First-principles data

Task: estimate the r2SCAN+rVV10 result for monoclinic (P21/c) Hf0.5Zr0.5O2 with Y on 3.12% of the cation sites and P on 3.12% of the cation sites (stress-free, one quasi-random Hf15Zr15YPO64 cell) (remark: not checked against measurements).
Answer: shortest edge of the pseudocubic cell 5.139 Å, middle edge of the pseudocubic cell 5.180 Å and longest edge of the pseudocubic cell 5.313 Å

Q: What does r²SCAN give for a Zn atom (bonded to 4 O; to 5 O without the defect; 3.87 Å from the defect) at interstitial H (charge -1; as a hydroxyl; nearest metals Zn at 2.3 Å, Zn at 2.4 Å, Zn at 2.6 Å, Zn at 2.7 Å and Ga at 3.0 Å) in amorphous Ga-Zn mixed oxide with a molar Ga-to-Zn ratio of 1:2 (remark: such values missed their lab check; a learned potential made the glass; metals trap two of the electrons, and in HSE06 such forms are almost never as stable as charge +1; includes a lasting rearrangement of the glass)?
A: The quadrupole coupling C_Q of ⁶⁷Zn is 32.5 MHz and the field-gradient asymmetry η is 0.84.